Relaxed structures from a DFT study of an O vacancy near the interface of Al2O3 on Si(001)

They can include metastable forms and reference structures, such as a clean host or a free molecule. Learned potentials proposed many of the starting structures, and made any amorphous part.

A periodic cell (Al108H8O185Si208, charge +1, net moment 1 μB), relaxed in HSE06:
509
Lattice="10.8885 10.8885 0 -10.8885 10.8885 0 0.0498 0.3116 31.9149" pbc="T T T"
O -6.85 7.094 0.122
O 4.054 7.114 0.113
O 1.441 15.123 0.074
Si -2.494 2.579 0.533
Si 0.248 5.364 0.494
Si -5.78 5.92 0.533
Si -4.867 10.408 0.518
Si 6.029 10.448 0.5
Si 0.234 16.179 0.54
Si 2.6 3.256 0.627
Si 5.135 5.964 0.567
Si -2.517 13.472 0.558
Si -0.18 0.443 0.663
Si -7.846 8.251 0.719
Si 3.062 8.278 0.707
Si -3.134 8.767 0.665
Si 7.753 8.788 0.66
Si -0.19 11.351 0.69
Si 2.555 14.073 0.716
Si -1.263 4.152 1.849
Si -4.077 6.973 1.837
Si 1.412 6.986 1.808
Si -4.013 12.224 1.842
Si 6.893 12.244 1.842
Si 1.384 17.85 1.808
Si 1.439 1.607 1.903
Si 6.822 7.009 1.869
Si -1.389 9.719 1.898
Si 9.512 9.716 1.899
Si -1.329 15.062 1.887
Si 4.099 4.388 1.986
Si -6.571 9.668 2.004
Si 4.324 9.699 1.997
Si 1.426 12.447 1.982
Si 4.109 15.232 1.982
Si -2.649 5.595 3.138
Si -5.376 13.735 3.141
Si 0.041 8.329 3.177
Si -8.032 11.079 3.2
Si 2.851 11.055 3.241
Si 5.529 13.738 3.152
Si -2.677 16.495 3.178
Si 0.048 19.211 3.179
Si 0.038 2.866 3.325
Si 2.705 5.678 3.33
Si 0.003 13.756 3.337
Si 2.713 16.552 3.313
Si -5.337 8.263 3.379
Si 5.546 8.294 3.385
Si -2.679 11.038 3.364
Si 8.221 11.043 3.355
Si -4.004 4.223 4.528
Si -9.457 9.703 4.53
Si -4.036 15.118 4.538
Si -1.319 6.963 4.556
Si 1.433 9.682 4.554
Si -6.728 12.441 4.592
Si 4.169 12.439 4.6
Si 1.387 15.146 4.647
Si -1.32 17.86 4.568
Si -1.304 1.513 4.684
Si 1.39 4.261 4.657
Si -6.775 6.961 4.675
Si 4.113 6.98 4.682
Si -4.003 9.645 4.707
Si 6.892 9.663 4.713
Si -1.322 12.4 4.696
Si -5.375 5.566 5.94
Si 0.088 0.135 5.963
Si -2.679 2.905 5.979
Si 2.782 2.884 5.971
Si 0.026 5.627 5.981
Si 5.498 5.572 5.952
Si -2.633 8.289 6.011
Si -8.129 8.358 5.97
Si 2.755 8.351 5.994
Si 0.081 11.021 5.966
Si -5.395 11.057 5.984
Si 5.499 11.064 5.995
Si -2.699 13.794 5.982
Si 2.781 13.774 5.966
Si 0.03 16.515 5.977
Si -2.633 19.185 6.016
Si 1.424 1.509 7.332
Si 4.142 4.237 7.327
Si -1.32 4.257 7.345
Si -4.03 6.928 7.331
Si 6.856 6.933 7.334
Si 1.405 6.976 7.345
Si -6.767 9.697 7.34
Si -1.27 9.672 7.337
Si 4.124 9.7 7.347
Si 9.621 9.679 7.339
Si -4.037 12.417 7.35
Si 1.425 12.396 7.328
Si -1.325 15.147 7.337
Si 4.151 15.123 7.316
Si 1.409 17.874 7.332
Si 6.864 12.422 7.352
Si 0.044 2.87 8.687
Si -2.672 5.599 8.718
Si 2.786 5.599 8.683
Si -5.394 8.314 8.679
Si 0.063 8.333 8.716
Si 5.494 8.316 8.686
Si -8.124 11.038 8.712
Si -2.645 11.041 8.682
Si 2.764 11.04 8.713
Si 8.249 11.045 8.688
Si -5.404 13.779 8.7
Si 0.042 13.759 8.679
Si 5.489 13.782 8.699
Si -2.672 16.489 8.715
Si 2.793 16.494 8.668
Si 0.067 19.224 8.713
Si 1.414 4.237 10.03
Si -4.009 9.672 10.03
Si 6.881 9.675 10.033
Si -6.76 12.406 10.039
Si 4.133 12.407 10.036
Si 1.417 15.129 10.015
Si -1.312 17.879 10.049
Si -1.306 1.514 10.086
Si -4.032 4.236 10.067
Si -6.741 6.949 10.059
Si 4.146 6.948 10.062
Si -1.314 6.988 10.054
Si -9.483 9.684 10.093
Si 1.405 9.684 10.092
Si -1.307 12.401 10.076
Si -4.032 15.124 10.063
Si -2.702 2.864 11.439
Si 2.752 2.854 11.39
Si -5.346 5.619 11.439
Si 0.053 5.617 11.369
Si -8.115 8.299 11.418
Si -2.669 8.328 11.44
Si 2.77 8.299 11.417
Si 8.221 8.327 11.438
Si -5.356 11.068 11.359
Si 5.534 11.07 11.362
Si 2.754 13.746 11.382
Si -2.701 13.75 11.432
Si -5.346 16.504 11.437
Si 0.058 16.506 11.361
Si 0.039 0.146 11.476
Si 0.036 11.036 11.47
Si -1.34 4.296 12.706
Si -6.694 9.691 12.668
Si 4.194 9.688 12.665
Si -6.719 15.074 12.691
Si 4.169 15.073 12.691
Si -1.335 15.182 12.695
Si 1.41 1.524 12.814
Si 1.388 6.939 12.778
Si -1.36 9.691 12.848
Si 9.53 9.688 12.849
Si -4.05 12.377 12.826
Si 1.411 12.414 12.804
Si 6.839 12.378 12.834
Si 1.391 17.826 12.776
Si -3.977 17.854 12.848
Si -3.98 6.97 12.851
Si 2.827 5.523 14.006
Si 2.865 10.993 14.049
Si 2.83 16.41 14.008
Si -0.047 2.944 14.063
Si -5.356 8.426 14.104
Si 5.529 8.418 14.098
Si -8.02 10.994 14.057
Si -0.042 13.834 14.055
Si -2.605 5.577 14.225
Si -0.005 8.282 14.161
Si -5.43 13.755 14.16
Si 5.458 13.759 14.167
Si -2.6 16.456 14.217
Si -0.005 19.165 14.161
Si -2.734 11.043 14.272
Si 8.156 11.039 14.274
Si -6.73 6.969 15.261
Si 4.157 6.966 15.261
Si 1.446 4.194 15.359
Si -9.438 9.669 15.354
Si 1.454 9.67 15.354
Si 1.449 15.078 15.359
Si -1.391 1.656 15.526
Si -6.784 12.373 15.55
Si 4.101 12.364 15.545
Si -1.386 12.547 15.518
Si -4.04 15.08 15.521
Si 6.842 15.093 15.532
Si -1.288 6.952 15.679
Si -4.117 9.694 15.712
Si 6.77 9.681 15.704
Si -1.283 17.825 15.675
Si -10.412 11.494 16.394
Si 0.471 11.489 16.392
Si -5.186 5.911 16.648
Si 5.696 5.886 16.634
Si 2.682 8.136 16.619
Si -8.725 13.18 16.566
Si 2.16 13.169 16.559
Si 2.675 19.019 16.613
Si 0.522 5.814 16.748
Si 0.525 16.688 16.759
Si -2.914 8.114 17.031
Si -2.928 13.614 17.047
Si 7.944 13.612 17.047
Si -2.922 18.974 17.01
O 1.572 7.024 17.147
Si -5.293 11.333 17.088
Si 5.586 11.312 17.079
O 1.571 17.905 17.15
O -4.041 6.927 17.292
O -4.04 17.784 17.272
O -3.919 12.274 17.512
O 6.941 12.278 17.495
H 4.923 5.32 17.757
O -7.309 8.71 17.805
O 3.586 8.712 17.812
H -10.714 11.19 17.822
H 0.165 11.194 17.821
H 4.926 16.245 17.775
O 2.186 2.361 18.23
O 0.433 5.054 18.198
O 2.187 13.231 18.224
O 0.45 15.923 18.209
O 8.497 8.726 18.386
O -2.38 8.76 18.405
O -2.628 3.324 18.489
O -2.603 14.225 18.482
O 5.199 11.245 18.726
O -5.702 11.285 18.725
Al 1.052 3.64 19.235
Al 1.077 14.499 19.242
O -9.409 10.039 19.307
O 1.472 10.025 19.298
Al 1.612 11.73 19.282
Al -9.296 11.751 19.283
Al -3.867 11.785 19.409
Al 6.995 11.76 19.39
Al -7.182 8.269 19.462
Al 3.729 8.254 19.466
O 8.754 11.465 19.54
O 0.314 2.069 19.64
O 2.48 4.678 19.614
O 5.43 7.599 19.624
O -2.112 11.493 19.619
O 2.517 15.541 19.599
Al 1.144 6.055 19.747
O -5.493 7.596 19.651
O 0.347 12.929 19.681
O -5.507 15.596 19.841
Al 1.16 16.912 19.758
O -2.979 5.609 19.857
Al -2.253 9.636 19.945
Al 8.615 9.608 19.909
O 5.449 15.552 19.85
O -2.979 16.481 19.886
O 2.236 7.474 20.009
O 2.23 18.357 20.011
Al -3.311 3.775 20.146
Al -4.635 6.148 20.059
O -0.211 7.21 20.098
Al -4.639 17.028 20.067
O -0.204 18.057 20.1
Al -3.244 14.65 20.154
O -3.999 10.174 20.316
O 6.9 10.154 20.334
O -4.314 13.185 20.328
O 6.571 13.152 20.333
Al 0.834 19.649 20.338
Al 0.846 8.777 20.371
Al -6.463 11.12 20.401
Al 4.448 11.081 20.423
Al -1.119 1.618 20.524
O 2.9 11.919 20.505
O -8.015 11.957 20.519
Al 3.879 4.45 20.6
O 0.245 4.688 20.559
Al -1.048 12.477 20.633
Al 3.918 15.274 20.578
O 0.295 15.533 20.579
Al -1.782 6.631 20.693
O -6.626 9.427 20.68
O 4.289 9.387 20.71
Al -1.775 17.504 20.719
O -0.735 9.614 20.834
O -0.757 20.444 20.778
Al -4.893 8.74 20.963
Al 6.026 8.695 20.986
O -2.827 8.107 21.093
O -2.834 18.968 21.099
O -1.845 3.125 21.151
O -1.816 14.006 21.174
O 4.132 13.884 21.641
O -6.75 13.949 21.654
O -4.754 6.565 21.81
O 6.096 6.6 21.817
O -0.338 0.856 21.901
O -5.71 11.642 21.935
O 5.234 11.592 21.94
O 3.38 5.499 22.042
O -0.265 11.805 22.043
O 3.425 16.336 22.007
Al -0.466 4.457 22.129
O 1.373 9.193 22.136
Al -8.046 12.818 22.064
Al 2.8 12.759 22.064
Al -5.041 13.399 22.08
Al 5.849 13.36 22.085
O -3.955 14.939 22.068
O 6.926 14.916 22.08
Al -0.446 15.292 22.144
O 1.334 20.081 22.116
O -1.821 5.689 22.224
O 1.516 3.119 22.313
O -1.782 16.573 22.254
O 1.525 13.971 22.396
Al -0.241 10.028 22.533
Al -0.324 20.872 22.477
O -4.736 9.145 22.726
Al 4.64 6.458 22.781
O 6.254 9.12 22.76
Al 4.68 17.288 22.756
Al -2.667 8.428 22.891
Al 8.178 8.428 22.907
Al -4.268 10.934 22.928
Al 6.683 10.915 22.903
O 7.377 12.539 22.927
O -3.552 12.555 22.922
Al -2.565 3.106 22.963
Al 2.152 4.629 23.006
Al -2.568 13.994 22.983
Al 2.181 15.498 22.976
O 0.732 16.465 23.049
Al -3.646 5.562 23.105
O 0.694 5.588 23.078
Al -3.685 16.45 23.125
Al 0.37 1.756 23.238
O -6.915 7.882 23.241
O -0.89 8.3 23.21
O 8.406 10.217 23.216
O -0.907 19.187 23.208
O 3.994 7.973 23.27
O -2.597 10.196 23.264
O 2.166 11.742 23.342
O -0.794 3.116 23.405
Al 2.437 8.772 23.432
O -8.835 11.876 23.358
Al 2.407 19.532 23.351
Al 0.416 12.662 23.531
O -0.824 14.033 23.453
Al -0.019 17.828 23.93
Al 0.028 6.992 23.986
O -3.245 7.151 23.962
O -5.627 13.623 24.019
O 5.305 13.597 23.981
O -5.414 16.445 24.009
O 5.51 16.42 24.009
O -3.236 18.021 23.991
Al -5.923 9.146 24.227
O -0.197 10.836 24.249
O 10.747 10.971 24.236
O -2.864 4.348 24.312
Al 4.988 9.171 24.3
O -2.947 15.22 24.32
O 2.995 15.009 24.442
O 2.968 4.097 24.451
O -5.224 10.824 24.501
O 5.77 10.809 24.51
O 1.484 7.839 24.602
O -7.702 9.723 24.57
O 1.444 18.676 24.565
O 3.229 9.761 24.733
Al 4.755 15.065 24.719
Al -1.806 10.483 24.838
Al 9.123 10.535 24.831
Al -6.159 15.106 24.762
Al -8.724 11.14 24.997
Al 2.181 11.321 25.102
Al -5.913 12.297 25.103
Al 5.11 12.292 25.105
O 1.065 12.917 25.306
O -0.644 17.001 25.35
O -0.619 6.169 25.398
Al -2 5.092 25.623
Al -3.52 7.686 25.646
O -5.218 8.282 25.628
O -7.611 12.4 25.583
Al -2.042 15.939 25.602
Al 7.386 7.685 25.681
O 5.682 8.265 25.671
O -2.36 9.044 25.708
O 8.519 9.092 25.674
O 3.478 12.451 25.699
Al 2.339 14.02 25.857
Al 2.363 3.243 25.983
Al 1.989 8.414 26.243
O -2.41 11.488 26.183
O 8.572 11.541 26.181
Al 1.94 19.228 26.207
O -3.182 6.106 26.447
O -9.463 10.155 26.397
O 1.443 10.21 26.437
O 4.491 15.21 26.492
O -6.431 15.267 26.538
O -3.169 16.982 26.466
O 1.837 4.966 26.555
O -5.13 12.857 26.602
O 5.893 12.898 26.584
O 1.848 15.755 26.593
O -1.038 15.09 26.811
O 3.436 18.304 26.751
O -1.001 4.281 26.886
O 3.438 7.411 26.867
Al 0.258 16.573 26.909
Al 0.304 5.744 26.983
Al 3.401 16.57 27.069
Al 3.316 5.668 27.226
O 0.767 7.536 27.219
Al -3.61 12.246 27.18
Al 7.381 12.274 27.2
O 0.746 18.349 27.176
Al -5.717 8.123 27.413
Al 5.149 8.087 27.442
Al -2.692 9.765 27.36
Al 8.227 9.753 27.357
O -3.689 8.295 27.657
O 7.265 8.278 27.656
Al 0.402 10.859 27.735
O -8.015 13.706 27.679
Al 4.725 13.733 27.688
O 2.753 13.75 27.729
Al -10.455 10.842 27.752
Al -6.178 13.761 27.767
O -0.974 9.739 27.949
O -0.945 20.603 27.926
Al -1.185 2.998 28.028
Al -1.251 13.845 27.992
Al -3.314 6.602 28.166
O -3.864 10.881 28.234
O 7.074 10.89 28.218
O -2.968 13.53 28.154
O 7.989 13.551 28.2
Al -3.279 17.474 28.192
O -0.284 1.504 28.348
O -5.266 6.539 28.255
O 5.652 6.55 28.322
O -0.285 12.403 28.327
O -6.229 9.431 28.376
O 4.711 9.423 28.401
Al -0.286 8.155 28.503
Al -0.263 19.01 28.479
O -1.518 6.937 28.568
O -1.479 17.791 28.591
O 0.485 16.09 28.677
O 0.532 5.368 28.821
O 4.432 12.23 28.793
Al 1.893 15.07 28.814
O 3.306 16.152 28.842
O 1.785 10.94 28.933
O -9.07 10.989 28.914
O -6.444 12.252 28.908
Al -8.182 12.506 28.94
O 3.284 5.271 29.046
Al 2.701 12.422 28.958
O -5.277 14.685 29.002
O 5.593 14.66 28.961
Al 5.473 10.752 29.133
Al -5.459 10.742 29.157
O -2.953 5.231 29.289
O -2.928 16.1 29.298
Al 4.985 16.283 29.42
Al 5.025 5.407 29.489
Al -3.59 14.512 29.545
Al 7.269 14.531 29.535
Al -1.137 5.463 29.627
Al -1.087 16.287 29.631
O -0.929 3.546 29.7
Al 1.777 4.533 29.718
O -1.022 14.38 29.678
O 0.625 19.511 29.809
O 1.643 2.718 29.929
O 0.525 8.606 29.905
O 1.634 13.589 29.868
Al -0.033 2.046 30.162
Al -0.041 12.965 30.17
Al -9.433 9.963 30.348
Al 1.388 9.953 30.381
O 5.742 10.928 30.846
O -5.156 10.848 30.867
O -10.472 11.308 31.024
O 0.401 11.338 31.044
O 5.517 16.447 31.031
O -5.317 16.458 31.094
O -0.651 6.055 31.189
H -2.658 8.713 31.197
H 8.224 8.708 31.198
O -3.353 14.042 31.169
O 7.559 14.067 31.151
O -0.586 16.887 31.174
O -8.258 9.614 31.507
O 2.62 9.616 31.488
H 3.394 13.749 31.541
H -7.393 13.86 31.477
O 1.61 4.699 31.638
O -1.099 1.967 31.854
O -1.094 12.89 31.896
